- amorphous In86Zn14 oxide: r2SCAN+rVV10 (remark: a learned potential made the glass) ρ 6.792 g/cm^3, modulus of elasticity in tension 102.402 GPa, avg. CN of cations 5.414, avg. bond length 2.141 Å, ΔE$_f$ -1.739 eV/atom
- amorphous Si$_{18.5}$Li$_{11.9}$La$_7$B$_{3.7}$O$_{58.9}$: r2SCAN+rVV10 (remark: a learned potential made the glass) ρ 3.291 g/cm^3, modulus of elasticity in tension 69.673 GPa, avg. CN of cations 4.406, avg. bond length 1.941 Å, ΔE$_f$ -3.007 eV/atom
- amorphous Si$_{15.1}$B$_{12.7}$P$_{6.5}$O$_{65.6}$: r2SCAN+rVV10 (remark: a learned potential made the glass) ρ 2.13 g/cm^3
- amorphous arsenic-antimony-sulfur (28 at.% As, 32 at.% Sb and 40 at.% S): r2SCAN+rVV10 (remark: a learned potential made the glass) ρ 4.384 g/cm^3, modulus of elasticity in tension 21.749 GPa, mean number of nearest neighbours 2.647, avg. bond length 2.518 Å, ΔE$_f$ -0.070 eV/atom
- Si0.89B0.11OxNy glass (N/(N+O) = 0.62): r2SCAN+rVV10 (remark: a learned potential made the glass) ρ 2.817 g/cm^3, modulus of elasticity in tension 188.298 GPa, avg. CN of cations 3.932, avg. bond length 1.685 Å, ΔE$_f$ -1.657 eV/atom
- amorphous germanium-tellurium-sulfur (20 at.% Ge, 52 at.% Te and 28 at.% S): r2SCAN+rVV10 (remark: a learned potential made the glass) ρ 4.61 g/cm^3
- amorphous gallium-tellurium-selenium (28 at.% Ga, 66 at.% Te and 6 at.% Se): r2SCAN+rVV10 (remark: a learned potential made the glass) ρ 5.37 g/cm^3
- amorphous iron-boron (88 at.% Fe and 12 at.% B): r2SCAN (remark: a learned potential made the glass) ρ 7.460 g/cm^3, mean number of nearest neighbours 12.34, avg. bond length 2.516 Å, ΔE$_f$ 0.092 eV/atom
- amorphous Y$_{20.4}$Lu$_{10.4}$Hf$_{7.7}$O$_{61.5}$: r2SCAN+rVV10 (remark: a learned potential made the glass) ρ 7.09 g/cm^3
- amorphous As30Te59Se11: r2SCAN+rVV10 (remark: a learned potential made the glass) ρ 5.35 g/cm^3
- amorphous Hf80Si20 oxynitride with 48% N: r2SCAN+rVV10 (remark: a learned potential made the glass) ρ 8.768 g/cm^3, modulus of elasticity in tension 154.547 GPa, avg. CN of cations 5.592, avg. bond length 2.079 Å, ΔE$_f$ -2.569 eV/atom
- amorphous As45Ge25Se30: r2SCAN+rVV10 (remark: a learned potential made the glass) ρ 4.703 g/cm^3, modulus of elasticity in tension 29.343 GPa, mean number of nearest neighbours 2.946, avg. bond length 2.453 Å, ΔE$_f$ -0.022 eV/atom